Formula  Functional  Nearest-neighbour Ta_ads–N_surf distance [Å]  Minimum Ta-Ta bond length between adsorbate and surface [Å]  Nearest-neighbour O_ads–Ta_surf distance [Å]  Longest intra-adsorbate Ta-O bond length [Å]  Longest intra-adsorbate C-O bond length [Å]
Ta(CH3O)4 adsorbed on the N-terminated (10-11) surface of ε-TaN  rev-vdW-DF2  2.18  2.78  2.09  2.19  1.44